Task: estimate the DFT (r2SCAN) result for near-interface O vacancy in SiO2/Ge(001) (2.8 Å into the amorphous SiO2 from interface 2, at a site bonded to 2 Si, Fermi level at the VBM of Ge, against O2 molecules) (remark: one site in one model; not converged with the cell's size; not checked against measurements).
Answer: ΔE_f, charge state +2 8.08 eV

Task: estimate the hybrid DFT (HSE06) result for interstitial H near the interface of ZrO2/SiO2 on Si(001) (1.6 Å into the amorphous ZrO2 from interface 3, the second interface of SiO2 with ZrO2, bonded to 1 O at charge +1, bonded to 2 Zr at charge -1, Fermi level at the VBM of Si, against H2 molecules) (remark: one site in one model; its depth differs with its charge; not checked against measurements).
Answer: ΔE_f, charge state -1 1.37 eV

Q: What does rev-vdW-DF2 give for Hf(CH3O)(MeCp)2N adsorbed on Hf/N-terminated HfN(100) (remark: this method missed its lab check)?
A: The reaction energy of formation from solid hafnium and the gases CH4, H2O, NH3 and H2 is 7.91 eV.

Q: What does rev-vdW-DF2 give for CCF2 adsorbed on Rh(100) (remark: this method missed its lab check)?
A: The formation energy relative to CH4(g), HF(g) and H2(g) is 2.88 eV.

Q: What does optB88-vdW//rev-vdW-DF2 give for the SiH2CH3 adsorbate on the silicon-terminated (111) face of CoSi2 already covered by 16.1 additional silicon atoms per square nanometer (A = 1.12 nm²) (remark: the same calculation in rev-vdW-DF2 missed its lab check on clean surfaces)?
A: The formation energy relative to CH4(g), SiH4(g) and H2(g) is -0.58 eV and the weakening of adsorption relative to the clean surface (positive if weaker) is 0.00 eV.

Q: What does optB88-vdW//rev-vdW-DF2 give for Al(C2H5)F on the mixed aluminum/ruthenium-terminated RuAl (110) surface (remark: the same calculation in rev-vdW-DF2 missed its lab check)?
A: The formation energy referenced to solid Al and gas-phase CH4, HF and H2 is -1.79 eV.

Q: What does optB88-vdW//rev-vdW-DF2 give for SiH3SiH2 adsorbed on Ru(10-15) precovered with 1.8 acac per nm² (1.69 nm² cell, acac: acetylacetonate) (remark: the same calculation in rev-vdW-DF2 missed its lab check on clean surfaces; an adsorbate has partly split; an adsorbed state may be short-lived)?
A: The energy of formation from SiH4(g) and H2(g) is -4.03 eV.

Task: estimate the hybrid DFT (HSE06) result for an In vacancy near the interface of HfO2 on In-terminated InAs(001) (3.5 Å into the InAs from interface 2, the lower cation-terminated (001) face of InAs against HfO2, at a site bonded to 4 As, Fermi level at the VBM of InAs, against tetragonal In) (remark: one site in one model; a hybrid's energy for a metal is a doubtful reference; not checked against measurements).
Answer: ΔE_f, charge state 0 2.96 eV and ΔE_f, charge state -2 4.11 eV

Q: What does optB88-vdW//rev-vdW-DF2 give for CH3CCH3 adsorbed on Al-terminated Ni2Al3(10-11) (remark: the same calculation in rev-vdW-DF2 missed its lab check)?
A: The energy of formation from CH4(g) and H2(g) is 1.53 eV.

Task: estimate the rev-vdW-DF2 result for CHCHCCHC surface species on a NiAl(100) slab with aluminum termination (remark: this method missed its lab check).
Answer: energy of formation from CH4(g) and H2(g) 5.13 eV

Q: What does DFT (r2SCAN) give for V_Al near the interfaces of Si3N4 on polar-terminated Al0.25Ga0.75N (5.8 Å into the Al0.25Ga0.75N from interface 1, the metal face, (0001), of Al0.25Ga0.75N against Si3N4, at a site bonded to 4 N, Fermi level at the VBM of Al0.25Ga0.75N, against fcc Al) (remark: one site in one model; not converged with the cell's size; not checked against measurements)?
A: The ΔE_f, charge state -3 is 13.39 eV.

Q: What does rev-vdW-DF2 give for SiF3 on Si-terminated NbSi2(10-12) with 5.2 Cl atoms per nm² preadsorbed (A = 1.53 nm²) (remark: this method missed its lab check on clean surfaces)?
A: The formation energy relative to HF(g), SiH4(g) and H2(g) is -4.29 eV and the weakening of adsorption relative to the clean surface (positive if weaker) is 0.13 eV.

Task: estimate the r²SCAN+rVV10//rev-vdW-DF2 result for CNH adsorbed on Al/Cu-terminated θ-CuAl2 (101) slab (remark: the same calculation in rev-vdW-DF2 missed its lab check).
Answer: formation energy relative to CH4(g), NH3(g) and H2(g) 2.46 eV

Q: What does hybrid DFT (HSE06) give for interstitially incorporated C close to where the SiO2 film meets the Si(001) substrate in model 2 (1.3 Å into the Si from interface 1, bonded to 3 Si at charge +1, bonded to 3 Si at charge -2, Fermi level at the VBM of Si, against graphite) (remark: one site in one model; includes a wider rearrangement of the stack; the defect moves or rebonds away from this site; not checked against measurements)?
A: The ΔE_f, charge state +1 is 2.23 eV.

Task: estimate the DFT (r2SCAN) result for an O vacancy near the interface of orthorhombic Hf0.5Zr0.5O2(100) on amorphous Al2O3 (0.1 Å into the amorphous Al2O3 from interface 2, at a site bonded to 2 Al + 1 Hf + 1 Zr, Fermi level at the VBM of orthorhombic Hf0.5Zr0.5O2, against O2 molecules) (remark: one site in one model; not checked against measurements).
Answer: ΔE_f, charge state +1 2.67 eV, ΔE_f, charge state 0 6.05 eV and ΔE_f, charge state -1 10.20 eV

Q: What does rev-vdW-DF2 give for Al(C2H5)Cp adsorbed on Al/Cu-terminated η2-CuAl(001) (axes b < c < a) (remark: this method missed its lab check)?
A: The formation energy w.r.t. Al(s) + CH4(g) + H2(g) is 6.16 eV.

Task: estimate the hybrid DFT (HSE06) result for fluorine interstitial defect in amorphous In-Ga-Zn oxide of metal composition In:Ga:Zn = 3:2:1 (site where it relaxes to a fluoride ion in charge state -1, F coordinated to two In atoms at 2.16 and 2.26 Å, E_F at the CBM, relative to ½F2) (remark: a learned potential made the glass; not checked against measurements; one site in one model).
Answer: ΔE_f (charge -1) -3.17 eV

Q: What does rev-vdW-DF2 give for Pt(CH3)2Cp adsorbed on Pt(111) (remark: this method missed its lab check; an adsorbate's ring lies on the surface, and has nearly left its metal)?
A: The formation energy w.r.t. Pt(s) + CH4(g) + H2(g) is 5.67 eV.

Q: What does HISS give for interstitial O near the orthorhombic Hf0.5Zr0.5O2(100)/amorphous SiO2 interface (1.0 Å into the amorphous SiO2 from interface 2, bonded to 1 O at charge +2, bonded to 1 Hf + 1 Si at charge -2, Fermi level at the VBM of orthorhombic Hf0.5Zr0.5O2, against O2 molecules) (remark: one site in one model; includes a wider rearrangement of the stack; the defect moves or rebonds away from this site; its depth differs with its charge; not checked against measurements)?
A: The ΔE_f, charge state +2 is -5.47 eV, the ΔE_f, charge state -1 is 4.12 eV and the ΔE_f, charge state -2 is 6.16 eV.

Task: estimate the RPBE//rev-vdW-DF2 result for SiHCl2 on Si-terminated TaSi2(10-12) with 3.9 preadsorbed N(CH3)2 per nm² (A = 1.53 nm²) (remark: the same calculation in rev-vdW-DF2 missed its lab check on clean surfaces; the layer rearranges into a higher form than its reference, and a lower one may exist).
Answer: formation energy relative to HCl(g), SiH4(g) and H2(g) -0.02 eV

Task: estimate the DFT (r2SCAN) result for Ge on Si's site near the interface of SiO2 on Si0.75Ge0.25(001) strained to Si (5.5 Å into the amorphous SiO2 from interface 2, at a site bonded to 4 O, Fermi level at the VBM of Si0.75Ge0.25, against Ge and Si) (remark: one site in one model; not checked against measurements).
Answer: ΔE_f, charge state 0 3.81 eV

Task: estimate the hybrid DFT (HSE06) result for O at an interstitial site in amorphous In-Ga oxide (In:Ga = 1:5 at. ratio) (site hosting a peroxide (O–O) dimer at q = 0, O neighbours Ga at 2.00, 2.02 Å, partner O neighbours Ga at 1.86 Å and In at 2.52 Å, n-type limit with E_F at the CBM, O chemical potential from ½O2) (remark: a learned potential made the glass; not checked against measurements, and a related check on crystals missed; a single hole may be bound too weakly; one site in one model; includes a lasting rearrangement of the glass).
Answer: ΔE_f (charge -1) 0.21 eV

Q: What does DFT (r2SCAN) give for the C interstitial near the SiO2/4H-SiC(1-100) interface (1.0 Å into the amorphous SiO2 from interface 2, bonded to 1 C + 1 O at charge +2, bonded to 1 C + 1 O + 1 Si at charge -2, Fermi level at the VBM of 4H-SiC, against graphite) (remark: one site in one model; includes a wider rearrangement of the stack; the defect moves or rebonds away from this site; not converged with the cell's size; not checked against measurements)?
A: The ΔE_f, charge state 0 is 1.09 eV.

Q: What does RPBE//rev-vdW-DF2 give for SiH3SiHSiH3 on NiSi(111), Ni/Si-terminated, precovered with EtCp at 1.9 nm⁻² (A = 1.54 nm²) (remark: the same calculation in rev-vdW-DF2 missed its lab check on clean surfaces)?
A: The energy of formation from SiH4(g) and H2(g) is -0.14 eV.